Compound  Case  Theory  Remark  Oxygen-17 quadrupolar coupling C_Q [MHz]
am-InGaZnO₄  O atom (bonded to 2 In and 1 Ga; 3.80 Å from the defect) at an O vacancy (charge 0; the missing O was bonded to 2 In and 1 Zn; nearest metals In at 1.7 Å, In at 2.0 Å, Zn at 2.6 Å, Ga at 3.4 Å and Ga at 3.7 Å)  LAK on r²SCAN geometries  such values missed their lab check; a learned potential made the glass  2.95